{"compound": "CoMnVS₄", "space_group": "Cm", "method": "r2SCAN", "remark": "doubtful", "density of states within about 0.4 eV of the Fermi level [states/eV per atom]": 0.459, "spin polarisation near the Fermi level [%]": 7.20, "shear modulus (Hill average) [GPa]": 37.26, "Young's modulus (Hill average) [GPa]": 93.05, "highest zone-centre vibration of the computed cell [cm⁻¹]": 379.3, "largest spin moment on one atom [μB]": 2.995}
{"compound": "Ca2RhPd", "space_group": "Fm-3m", "system": "neutral Ca vacancy, 32-atom cell", "method": "r2SCAN", "density of states within about 0.4 eV of the Fermi level [states/eV per atom]": 0.393}
{"compound": "ZrPtSe₂Te₂", "space_group": "P3m1", "system": "neutral Zr_Pt defect (next to 3 Se and 3 Te), cell size N_atoms = 36", "method": "OFR2", "density of states within about 0.4 eV of the Fermi level [states/eV per atom]": 0.357}
{"compound": "Sr2Pd4SnGe3", "space_group": "P-4m2", "method": "PBEsol", "density of states within about 0.4 eV of the Fermi level [states/eV per atom]": 0.498}
{"compound": "ZrTi₂N₃", "space_group": "P3̄m1", "system": "Mn_Ti defect (site 1 of 2), x_Mn = 25%", "method": "PBEsol", "density of states within about 0.4 eV of the Fermi level [states/eV per atom]": 0.495, "spin polarisation near the Fermi level [%]": -22.78, "net spin moment of the cell [μB]": 1.345, "largest spin moment on one atom [μB]": 1.347}
{"compound": "SrLa3Zn2", "space_group": "P4/mmm", "method": "HSEsol", "density of states within about 0.4 eV of the Fermi level [states/eV per atom]": 0.892}
{"compound": "Ba3MgO", "space_group": "Pm-3m", "method": "TM", "density of states within about 0.4 eV of the Fermi level [states/eV per atom]": 0.969}
{"compound": "ScHfTi2Sb2", "space_group": "I4mm", "system": "Mo substituting for Ti, 1 in 10", "method": "r²SCAN+D3(BJ)", "density of states within about 0.4 eV of the Fermi level [states/eV per atom]": 0.695}
{"compound": "WC-type niobium nitride", "system": "Mo_Nb defect, 1 in every 18 substituted", "method": "HSE06", "density of states within about 0.4 eV of the Fermi level [states/eV per atom]": 0.065}
{"compound": "Ru3CoRh2Al6", "space_group": "Cmmm", "system": "neutral Ru vacancy (site 2 of 2), 36-atom cell", "method": "HISS", "density of states within about 0.4 eV of the Fermi level [states/eV per atom]": 0.220}
{"compound": "YPtP", "space_group": "P6̄m2", "method": "rMS-RPBEl", "density of states within about 0.4 eV of the Fermi level [states/eV per atom]": 0.367}
{"compound": "NbWTi2O8", "space_group": "Cmm2", "system": "neutral O vacancy (site 4 of 4), 24-atom cell", "method": "PBEsol", "density of states within about 0.4 eV of the Fermi level [states/eV per atom]": 0.406}
{"compound": "Cs₂BiF₆", "space_group": "P3̄m1", "system": "neutral V_F defect, cell size N_atoms = 27", "method": "PBEsol", "remark": "doubtful: the average over energy may be far from the value at the Fermi level itself, and can even change the other way", "density of states within about 0.4 eV of the Fermi level [states/eV per atom]": 0.221}
{"compound": "Ga6N3P2As", "space_group": "Pm", "system": "Zn substituting for Ga (site 4 of 6), 1 in 12", "method": "HSE03", "density of states within about 0.4 eV of the Fermi level [states/eV per atom]": 0.063}
{"compound": "LaAl₂Si₂", "space_group": "I4/mmm", "system": "neutral V_Al defect, cell size N_atoms = 45", "method": "PBEsol", "density of states within about 0.4 eV of the Fermi level [states/eV per atom]": 0.486}
{"compound": "Zr₃W₃Al₂C₄", "space_group": "P3̄m1", "method": "HSE06", "density of states within about 0.4 eV of the Fermi level [states/eV per atom]": 0.298}